1. Zr3SnS8, 2D slab: GGA-PBEsol formation energy per atom -1.2 eV/atom